First-principles data

r²SCAN predicts that a neutral Sc vacancy in Sc2TiSiO7 in Cm (33-atom cell, from the pure elements) (remark: doubtful: it includes the strain energy of another functional's geometry) has a defect formation energy of 14.8 eV. GGA-PBEsol gives a neutral C monovacancy in Zr2CN in P4/mmm, #123 (32-atom supercell, referenced to the pure elements) a defect formation energy of 1.2 eV. DFT-LDA predicts that a neutral O vacancy (site 4 of 4) in SnHf3O8 in P3m1 (36-atom cell, from the pure elements) has a defect formation energy of 4.0 eV. PET-MAD-S 1.6 (machine-learned potential) predicts that a neutral Al monovacancy (site 5 of 5) in Al10MoW in P312, #149 (36-atom supercell, referenced to the pure elements) has a defect formation energy of 1.8 eV. optB88-vdW predicts that a neutral Ge vacancy (site 2 of 2) in Ge2InSbTe5 in P3m1 (36-atom cell, from the pure elements) (remark: doubtful: it includes the strain energy of another functional's geometry) has a defect formation energy of 0.7 eV. MACE-MPA-0 (machine-learned potential) gives neutral Al on the In site (site 1 of 4) in Al2In4PSb5 in P3m1, #156 (36-atom supercell, referenced to the pure elements) a defect formation energy of -0.3 eV. GGA-PBEsol gives a neutral S vacancy (site 3 of 5) in Hf2Sn2S7Te in Cm (24-atom cell, from the pure elements) a defect formation energy of 1.7 eV. GGA-PBEsol gives a neutral H interstitial in HAlO2 in Pmn21 (32-atom cell, from the pure elements) a defect formation energy of 3.9 eV.